Calculated properties

LiNbO3-type ZnSnO3 (R3c), Pd substituting for Zn, 1 in 8
functional: HSE06
theoretical largest gap near EF: 1.988 eV
theoretical E_LUMO − E_HOMO: 1.988 eV
cell spin magnetic moment: 2 μ_B
largest local magnetic moment (spin contribution): 1.386 μ_B
experimental value: undoped ZnSnO3 (R3c): band gap 3.4 eV

SnAlO3 (P-31m), Cd_Al, sublattice concentration 1/6
functional: HSE06
theoretical largest gap near EF: 2.608 eV
theoretical E_LUMO − E_HOMO: 0.000 eV
cell spin magnetic moment: 1 μ_B
largest local magnetic moment (spin contribution): 0.116 μ_B

Cd5S3Te2 (R3m), Cl substituting for S (site 2 of 3), 1 in 12
functional: HSE06
theoretical largest gap near EF: 0.438 eV
theoretical E_LUMO − E_HOMO: 0.000 eV
experimental value: CdS0.6Te0.4 (alloy): optical gap 1.54 eV (film, direct allowed transition, Tauc plot)

MnRb4Br6 (R-3c), V_Br^{0}, supercell size: 44 atoms
functional: r2SCAN0
theoretical largest gap near EF: 3.690 eV
theoretical E_LUMO − E_HOMO: 1.517 eV
cell spin magnetic moment: 19 μ_B
largest local magnetic moment (spin contribution): 4.719 μ_B

NbRb3SeTe3 (R3m), Se_Te^{0}, supercell size: 32 atoms
functional: DD-r2SCANH
theoretical largest gap near EF: 2.568 eV
theoretical E_LUMO − E_HOMO: 2.568 eV

ilmenite NiTiO3 (R-3), Y substituting for Ti, 1 in 8
functional: HSE06
remark: not the ground state
theoretical largest gap near EF: 3.411 eV
theoretical E_LUMO − E_HOMO: 0.000 eV
cell spin magnetic moment: 15 μ_B
largest local magnetic moment (spin contribution): 1.708 μ_B

Y6ScGaN8 (P2/m)
functional: HSE06
theoretical largest gap near EF: 1.287 eV
theoretical E_LUMO − E_HOMO: 1.287 eV

HfVO4 (P2/c), neutral Hf-on-V antisite, 24-atom cell
functional: SCAN0
remark: doubtful
theoretical largest gap near EF: 3.976 eV